We ran DFT-r2SCAN on SnCuLa₃S₇ (P6₃, #173) and found that its volume is 24 Å³/atom.

We ran DFT-r2SCAN on Hf2TiCS2 (R3m) and found that its volume is 15 Å³/atom.

When AlZnNiSc (F4̄3m, #216) is calculated with DFT-r2SCAN, the volume is 15 Å³/atom.

When In₄Rh₂Sc₅ (Pbam, #55) is calculated with DFT-r2SCAN, the volume is 20 Å³/atom.